Compound & Space group & Case & Functional & Remark & Result \\
\hline
trigonal B$_{2}$C$_{2}$Mg & P$\bar{3}$m1 & - & r2SCANh & - & calculated band gap E$_{g}$ 1.98 eV \\
monoclinic BaP$_{2}$S$_{4}$Si$_{3}$ & C2 & pair: P S & PET-MAD scaled to r2SCAN+rVV10, in a cluster expansion on structures that the potential relaxed and DFT didn't & or higher & order–disorder T$_{c}$ (MLIP cluster expansion, rescaled to DFT) 4000 K; complete disordering temperature (MLIP-based cluster expansion, scaled to DFT) 4000 K \\
monoclinic MnO$_{8}$Re$_{2}$ & C2/m & - & r2SCAN+rVV10 & - & maximum local magnetic moment 4.10 Bohr magnetons; magnetization 0.00 T; lowest energy among non-FM spin configurations, referenced to FM -9 meV per magnetic atom \\
MgThS3 & Pnma & - & r²SCAN & - & theoretical density 5.44 g cm⁻³; energy above the convex hull of competing phases 32 meV per atom; cohesive energy of the solid 5.33 eV/atom \\
Li2PbTiO4 & I-42m & - & r²SCAN & - & theoretical density 5.59 g cm⁻³; energy above the convex hull of competing phases 96 meV per atom; cohesive energy of the solid 5.12 eV/atom \\
tetragonal H$_{4}$TiV & I4$_{1}$/amd & - & r²SCAN & - & maximum local magnetic moment 1.09 Bohr magnetons; magnetization 0.29 T; absolute spin polarisation at the Fermi level 51 %; lowest energy among non-FM spin configurations, referenced to FM 39 meV per magnetic atom \\
orthorhombic B$_{2}$RhV$_{2}$ & Cmmm & - & r²SCAN & - & ΔH$_{f}$ -0.71 eV/atom \\
Mg2In6Bi & P-31m & - & GGA-PBE & - & magnetization M 0.00 μB per atom \\